Computed values

When a V_Sr center in tetragonal STO (I4/mcm) (charge -2, atom: Sr with 12 O at 2.66 to 2.90 Å, 3.9 Å from the defect) is calculated with r2SCAN meta-GGA, the ground-state Bader charge of Sr is 1.62 e and the Sr Bader charge variation ΔQ with respect to the perfect lattice is -0.01 e.
When single Sr adatom on a free-standing pristine 1H-MoTe2 monolayer (where it lands) is calculated with r2SCAN+rVV10, the Bader charge of Sr is 1.15 e, the μ_Sr (Hirshfeld) is 0.48 Bohr magnetons, the spin moment of the whole cell (N↑ − N↓) is 2 Bohr magnetons and the shortest Sr–Te distance d_min is 3.18 Å.
We ran r2SCAN meta-GGA on Sr dissolved interstitially in low-k organosilicate glass (SiCOH) with two CH3 groups for every three Si (charge +1, mean over cells' lowest sites) (remark: the glass is a bond-switching model) and found that its Bader charge of Sr is 1.21 e and its spin moment of the whole cell (N↑ − N↓) is 1 Bohr magnetons.
When single Sr atom on freestanding pristine monolayer HfSe2 in the 1T phase (where it lands) is calculated with r2SCAN+rVV10, the Bader charge of Sr is 1.54 e and the shortest Sr–Se distance d_min is 2.84 Å.
When an interstitial Sr atom in organosilicate glass (SiCOH) with CH3:Si = 1:1 (charge +2, mean over cells) is calculated with r2SCAN meta-GGA (remark: the glass is a bond-switching model), the Bader charge of Sr in the initial state of the migration is 1.70 e, the total magnetisation at the starting point of the migration path is 0 Bohr magnetons, the d_NN(Sr) in the initial state of migration is 2.52 Å and the initial-state strain energy of the glass matrix for migration is 1.51 eV.
We ran r2SCAN meta-GGA on an extra Sr atom in organosilicate glass (SiCOH) with CH2 as a quarter of its bridges (charge 0, mean over cells' lowest sites) (remark: the glass is a bond-switching model) and found that its Bader charge of Sr is 1.63 e and its spin moment of the whole cell (N↑ − N↓) is 0 Bohr magnetons.
When a lone Sr atom on free-standing defective graphene with a two-atom vacancy (where it lands) is calculated with r2SCAN+rVV10, the Bader charge of Sr is 1.53 e, the μ_Sr (Hirshfeld) is 0.00 Bohr magnetons, the spin moment of the whole cell (N↑ − N↓) is 0 Bohr magnetons and the shortest Sr–C distance d_min is 2.62 Å.
When one Sr atom on free-standing monolayer 1H-MoS2 with two neighbouring S vacancies in the upper face (where it lands from above) is calculated with r2SCAN+rVV10, the Bader charge of Sr is 1.52 e, the μ_Sr (Hirshfeld) is 0.01 Bohr magnetons, the spin moment of the whole cell (N↑ − N↓) is 0 Bohr magnetons, the shortest Sr–S distance d_min is 3.06 Å and the shortest Sr–Mo distance d_min is 3.28 Å.